interstitial H in the Ir(100) subsurface, 1.7 H/nm², most stable site at depth ≤ 2.15 Å by BEEF-vdW on rescaled rev-vdW-DF2 geometries (remark: the same calculation in rev-vdW-DF2 missed its lab check on pure metals; the real surface reconstructs, unlike this one; reference state: not fully relaxed) → energy relative to the H adatom 1.67 eV
2H-calcium digermanide, after r2SCAN structural relaxation by r2SCAN+SOC → average Fermi velocity 5.10 ×10⁵ m/s
2H-tungsten disulphide (P63/mmc), K dopant on a W site (K_W) by DD-RSH-CAM → shortest K–S bond length, q = 0 2.58 Å, displacement of K from the lattice site in charge state 0 0.47 Å, shortest K–S bond length, q = -1 2.62 Å, displacement of K from the lattice site in charge state -1 0.26 Å, shortest K–S bond length, q = -2 2.65 Å, displacement of K from the lattice site in charge state -2 0.03 Å
the reaction SiH4* + F* → SiH3* + HF* on Mo(110) precovered with 10.7 F per nm², 1.12 nm² cell by r2SCAN+rVV10//rev-vdW-DF2 (remark: the same calculation in rev-vdW-DF2 missed its lab check on clean surfaces' barriers; an adsorbed state may be short-lived; the layer rearranges into a higher form than its reference, and a lower one may exist; the layer has a lower arrangement that the search missed; the barrier may be too high, as the path starts above the reactants' lowest state; only an estimate, as no saddle converged) → Ea of the reverse step, with the products adsorbed apart as the reference 1.64 eV
IrAl (Pm-3m) by PBEsol on rescaled r2SCAN geometries (remark: not checked against measurements) → bulk ballistic conductance per unit area along [110] at 300 K 0.321 ×10¹⁵ S/m²
the reaction cyclo[C(CH)CCCCHCH]* + O* → cyclo[C(C)CCCCHCH]* + OH* on Ru(10-15) by harmonic transition-state theory on rev-vdW-DF2 (remark: this method missed its lab check on barriers) → log10 of the forward rate constant in site⁻¹ s⁻¹ at 200 °C and unit coverages -2.8, log10 of the forward rate constant in site⁻¹ s⁻¹ at 300 °C and unit coverages 0.0, log10 of the forward rate constant in site⁻¹ s⁻¹ at 400 °C and unit coverages 2.0, log10 of the reverse rate constant in s⁻¹ at 300 °C, per site at unit coverages 3.0
In-Ga-Zn oxide (amorphous, 2:1:2 metal atomic ratio), O atom (bonded to 2 In, 1 Ga and 1 Zn at 1.86 to 2.38 Å), defect-free, melt-quenched sample 1 by r2SCAN with semicore states (remark: such values missed their lab check; a learned potential made the glass; the sign means little, as η is near 1) → C_Q(¹⁷O) 2.42 MHz
single adatom of Cu on W(110) with one quarter of its top-layer sites taken by Ti by RPBE (remark: the same calculation in r2SCAN+rVV10 missed its lab check on metal adatoms; the added element's arrangement is assumed) → energy change on adsorbing an isolated atom on the surface (negative if bound) -3.166 eV
layered hexagonal (held flat) Al0.67Sc0.33N with Zn on 4.17% of the cation sites and Ti on 4.17% of the cation sites, stress-free, one quasi-random Al28Sc16Ti2Zn2N48 cell by HSE06 on r2SCAN+rVV10 geometries (remark: not checked against measurements) → total energy difference with respect to the wurtzite phase 50.8 meV per formula unit
non-crystalline InGaZnO4, O atom (bonded to 1 In, 1 Ga and 1 Zn; 3.51 Å from the defect) at an O vacancy (charge 0; the missing O was bonded to 1 In and 3 Zn; nearest metals In at 1.5 Å, Zn at 2.0 Å, Zn at 2.1 Å, Zn at 2.2 Å and Ga at 3.9 Å) by r2SCAN (remark: not checked against measurements; a learned potential made the glass; with the core hole its sign may differ) → O 1s binding energy shift without final-state effects, relative to the O average in the defect-free film -0.10 eV, initial-state ΔBE(O 1s) vs. the same atom without the defect 0.08 eV
gaseous SiH2(NMe3), name: dihydrido(trimethylamine)silicon by PBE0-D3(BJ)//ωB97X-D3(BJ) (remark: not checked against measurements; the ion is at best metastable; a dipole-bound anion wouldn't show in this basis) → adiabatic electron affinity (optimised anion fragmented but still loosely held together) -0.03 eV
a free-standing (110) film of 6 cation layers cut from tetragonal (P42/nmc) ZrO2, indexed on a 3.6 × 3.6 × 5.2 Å cell, with 2 × (O replaced by NH) on each face per 26 Å² cell by one-shot HSE06 on r2SCAN+rVV10 orbitals and geometries (remark: not checked against measurements) → energy of the parent bulk crystal relative to the bulk monoclinic (P21/c) phase 96.6 meV per cation
Co(iPr-amd)2 adsorbed on Co(0001), iPr-amd: N,N'-diisopropylacetamidinate by optB88-vdW//rev-vdW-DF2 (remark: the same calculation in rev-vdW-DF2 missed its lab check on binding energies) → ΔG of adsorption at 200 °C and a pressure of 10 Pa, harmonic adsorbate model -1.56 eV, ΔG of adsorption at 300 °C and a pressure of 10 Pa, harmonic adsorbate model -1.20 eV, ΔG of adsorption at 400 °C and a pressure of 10 Pa, harmonic adsorbate model -0.84 eV
polar orthorhombic (Pca21) Hf0.5Zr0.5O2 with Sr on 3.12% of the cation sites and compensating vacancies on 1.56% of the O sites, (001) film at -1% biaxial strain, one quasi-random Zr16Hf15SrO63 cell by r2SCAN (remark: not checked against measurements) → theoretical band-gap energy (counting any defect levels) 4.14 eV
CrB4 (chromium tetraboride) (Immm), r2SCAN-relaxed structure, a < b < c by HSE06 + Boltzmann transport with a constant mean free path (remark: the same calculation in r2SCAN missed its lab check; the lattice has imaginary phonons at 295 K in one or more functionals; so anisotropic that a polycrystal's value can lie far from the mean) → apparent carrier density 1/(e·abs(⟨RH⟩)) at 295 K 0.707 ×10²² cm⁻³, Hall mobility per nm of mean free path at 295 K 1.65 cm2/V·s
non-crystalline In2O3, O atom (bonded to 4 In; 3.78 Å from the defect) at interstitial H (charge +1; as a hydroxyl; nearest metals In at 2.6 Å, In at 2.6 Å, In at 2.6 Å, In at 3.1 Å and In at 3.5 Å) by LAK on r2SCAN geometries (remark: such values missed their lab check; a learned potential made the glass; the sign means little, as η is near 1) → C_Q(¹⁷O) 2.25 MHz